Simulation summary

compound & space group & functional & V/N [Å³/atom] \\
\hline
WOsSi & F-43m & r2SCAN & 16.6 \\
TlSr$_{11}$Te$_{12}$O$_{48}$ & P2 & r2SCAN & 15.4 \\